Computed values

crystal, symmetry, system, theory, result
Y₃C, "R-3m, rhombohedral", "(11-20) surface, d_slab = 7.1 Å", r2SCAN, density of states within about 0.2 eV of the Fermi level 0.833 states/eV per atom
Hf₃Zr₂Ti₂N₇, "C2/m, monoclinic", "(100) surface, d_slab = 9.8 Å", LDA, work function 3.14 eV
Rh₃Ga, -, "(111) slab, thickness ~13 Å, Al replacing the outermost Ga atoms", HSE12s, work function 4.85 eV
Hf₄IrAu, "P4/mmm, tetragonal", "(110) surface, d_slab = 6.8 Å", r2SCAN, density of states within about 0.2 eV of the Fermi level 0.911 states/eV per atom